{"compound": "ordered Ge₀.₇₅Si₀.₂₅", "space_group": "P6₃mc", "system": "(101̄0) face, 13.7 Å thick hydrogen-passivated film", "method": "PBE", "valence band maximum below the vacuum level [eV]": 4.36}
{"compound": "stishovite (SiO₂)", "system": "(001) face, 16.2-Å-thick slab", "measured": "SiO2 (amorphous): ionisation energy = 9.4 eV", "method": "HSE06@PBE", "valence band maximum below the vacuum level [eV]": 8.13}
{"compound": "WSTe", "space_group": "P6₃mc", "system": "ultrathin sheet, 2L", "method": "PBE+D3(BJ)", "remark": "doubtful", "valence band maximum below the vacuum level [eV]": 3.14}
{"compound": "Al₃PAs₂", "space_group": "P3m1", "system": "(112̄0) face, 9.9-Å-thick slab", "method": "HSE03", "valence band maximum below the vacuum level [eV]": 5.81}
{"compound": "PtSnSe₄", "space_group": "C2/c", "system": "ultrathin sheet, 2L", "method": "PBE+D3(BJ)", "valence band maximum below the vacuum level [eV]": 5.51}
{"compound": "ordered PbSe₀.₆Te₀.₄", "space_group": "C2/m", "system": "(100) face, 12.7-Å-thick slab", "method": "PBEsol", "valence band maximum below the vacuum level [eV]": 4.82}
{"compound": "Sc₂Sb₂SeS₂Te₃", "system": "ultrathin sheet", "method": "r2SCAN", "remark": "doubtful", "valence band maximum below the vacuum level [eV]": 5.60}
{"compound": "ordered As₂S₁.₅Se₁.₅", "space_group": "Cm", "system": "ultrathin sheet, 3L", "method": "PBEsol+D3(BJ)", "remark": "doubtful", "valence band maximum below the vacuum level [eV]": 4.85}